Computed values

Ca6NiAs2(10-10) (P-62m), 13.6-Å-thick slab | r2SCAN | vacuum work function: 2.4 eV
Sr2CaPdAl3Ge2 (Amm2) | MACE-MPA-0 (machine-learned potential) | VRH shear modulus G: 28.33 GPa | Hill Young's modulus EH: 71.65 GPa | largest normal-mode wavenumber at the simulation cell's Brillouin-zone center: 248.8 1/cm | energy relative to the composition-weighted average of Ca3PdAl3Ge2 and Sr3PdAl3Ge2 in their P-62m forms: 4.223 meV per atom | ν (Hill average): 0.265 | aggregate compressional wave velocity VP: 4.460 km s⁻¹
HgCrF6 (R-3), neutral Ar interstitial, 32-atom cell | HSE06 | theoretical occupied-unoccupied gap: 2.852 eV | total spin magnetic moment of the cell: 8 μB | maximum local spin moment: 1.723 μB
Na2UI6 (R-3) | LDA+U (remark: doubtful: the run may have ended in a false, metastable or unconverged electronic or spin state) | maximum local spin moment: 2.311 μB
Ra2AsI(11-20) (R-3m), 7.4-Å-thick slab | PBEsol | CBM depth below vacuum: 2.7 eV
Ba3WO6 (C2/m), As substituting for O (3-fold site), 1 in 24 | PBEsol | substitutional energy: 5.3 eV
tellurium(311) (Pm-3m), 10.5-Å-thick slab | HSE12s+SOC (remark: doubtful: it includes the strain energy of another functional's geometry) | surface energy σ: 0.1 J/m2
Mg2Cd3HgTe6 (P3m1) | HSE06 | theoretical largest eigenvalue gap in the neighborhood of the Fermi level: 1.283 eV | theoretical occupied-unoccupied gap: 1.283 eV